{"compound": "Mo((CH3)3CN)2(N(CH3)2)2* dissociating to Mo(CH3C(CH2)(CH3)N)((CH3)3CN)(N(CH3)2)2* + H* on Mo(321) with θ(Si) = 5.4 nm⁻²", "system": "surface cell area 1.67 nm²", "method": "harmonic transition-state theory on optB88-vdW//rev-vdW-DF2", "remark": "the same calculation in rev-vdW-DF2 missed its lab check on clean surfaces' barriers; may be too fast, as any rise to the separated fragments isn't counted", "200 °C forward rate constant, log10(k/s⁻¹)": 8.3, "300 °C forward rate constant, log10(k/s⁻¹)": 9.4, "400 °C forward rate constant, log10(k/s⁻¹)": 10.2, "log10 of the reactive sticking coefficient at 300 °C": 0.0}
{"compound": "splitting of adsorbed N2 into 2 adsorbed nitrogen atoms on the rhodium (211) surface carrying 9.4 NH species per square nanometer", "system": "surface cell area 1.07 nm²", "method": "harmonic transition-state theory on optB88-vdW//rev-vdW-DF2", "remark": "the same calculation in rev-vdW-DF2 missed its lab check on clean surfaces' barriers; the barrier may be too high, as the path starts above the reactants' lowest state; the layer rearranges into a higher form than its reference, and a lower one may exist", "200 °C forward rate constant, log10(k/s⁻¹)": -19.1, "300 °C forward rate constant, log10(k/s⁻¹)": -13.8, "400 °C forward rate constant, log10(k/s⁻¹)": -10.1, "log10 γ (reaction probability per gas-phase collision with the surface, no blocking by the layer, 300 °C)": -26.6}
{"compound": "reaction Ir(C2H4)2(Cp)* → Ir(cyclo[CCHCHCHCH])(C2H4)2* + H* on Ir(111) precovered with 5.0 O per nm²", "system": "surface cell area 1.61 nm²", "method": "harmonic transition-state theory on RPBE//rev-vdW-DF2", "remark": "the barrier may be too low, as DFT didn't follow the whole path; no saddle, as the path falls straight to the products; may be too fast, as any rise to the separated fragments isn't counted; the reactant is unbound in this method, so this means little", "200 °C forward rate constant, log10(k/s⁻¹)": 6.6, "300 °C forward rate constant, log10(k/s⁻¹)": 7.6, "400 °C forward rate constant, log10(k/s⁻¹)": 8.3}